Calculated properties

Within PBEsol+DMFT, rutile VO2 [P42/mnm] is found to have a max. long-lived d moment (PM state) of 0.649 Bohr magnetons and a highest instantaneous on-site magnetic moment of the d electrons of 1.572 Bohr magnetons.
A substitutional Ca impurity at the Y site in Cu2Ir7Y2La [C2/m] (sublattice concentration 1/6) was studied in PET-OMAD-S (machine-learned potential), where its substitutional energy equals 1.17 eV.
Within OFR2, W substituting for Al in MnAl [Pm-3m] (12.5% W) is found to have a DOS within ~0.4 eV of E_F of 0.827 states/eV per atom, a spin polarisation near the Fermi level of -16.09 %, a total magnetization of the cell of 21.6 Bohr magnetons and a largest atomic spin magnetic moment of 2.876 Bohr magnetons.
Mo7Nb [R-3m] was studied in HISS, where its DOS within ~0.4 eV of E_F equals 0.374 states/eV per atom.
a SnIn2ZnSr(100) slab [I4mm] (slab thickness = 9.5 Å) was studied in HSE06, where its theoretical VBM–CBM gap equals 0.00 eV.
Within r²SCAN, Pb substituting for Ge in CaTiGeO5 [C2/c] (1 in 4) is found to have a lattice parameter along the a axis of 6.744 Å, a b of 8.992 Å, a cell length c of 7.227 Å, a doped-site bond distance d_avg, averaged over the 4 nearest neighbours of 2.029 Å and a relative change in mean atomic volume of 3.503 %.
Within r²SCAN+D3(BJ)-ATM, a neutral As vacancy defect (site 1 of 5) in Ga6InP2As5 [Imm2] (28-atom host supercell, chemical potentials taken from the elemental phases) is found to have a formation energy of 2.86 eV.
Within HSE06, Cd2GeSe4 [I-42m] is found to have a lattice parameter along the a axis of 6.185 Å, a cell length c of 10.63 Å, a theoretical density of 5.009 g/cm3, an average distance from each atom to its closest neighbor of 2.449 Å and a minimum atomic pair distance r_min of 2.364 Å.
A substitutional P impurity at the Se site (next to 2 Cd and 2 Hg) in HgCd2Se2Te [Cm] (sublattice concentration 1/12) was studied in HSE06 (remark: doubtful: a missing or small moment may come from starting with too little spin, or none), where its substitutional energy equals 2.11 eV.
Within TM, Ge3Si7C2 [P3m1] is found to have a DOS within ~0.4 eV of E_F of 0.111 states/eV per atom.
Within PBEsol, Sc substituting for Zr in ZrNi2Al5 [C2/m] (1 in 4) is found to have a substitutional energy of 0.36 eV.
A neutral Ge vacancy defect (site 3 of 4) in Ge7Si [P-4m2] (calculated in a cell of 32 atoms) was studied in r²SCAN, where its average outward displacement of the defect's nearest neighbors equals -0.237 Å and its displacement d_max of the most displaced host atom equals 0.250 Å.
Within rVV10, a free-standing 2D crystal of Ni5SiSe2 [I4/mmm] (3 layers thick) is found to have a DOS within ~0.2 eV of E_F of 0.606 states/eV per atom.
A neutral P antisite on the Ga site (site 1 of 2) in GaBP2 [P3m1] (32-atom host supercell, chemical potentials taken from the elemental phases) was studied in PBEsol, where its formation energy equals 1.79 eV.
A neutral Se antisite on the S site (site 2 of 2) in a sheet of In8TeS2Se5 (calculated in a cell of 32 atoms) was studied in PBEsol (remark: doubtful), where its electron affinity equals 4.25 eV.
Within r²SCAN+D3(BJ), a neutral Zn vacancy in ZnTe [R-3m] (28-atom cell) (remark: doubtful: the moment doesn't fit the electron count, so bands are partly filled on this k-mesh) is found to have a total magnetization of the cell of 0.745 Bohr magnetons and a largest atomic spin magnetic moment of 0.072 Bohr magnetons.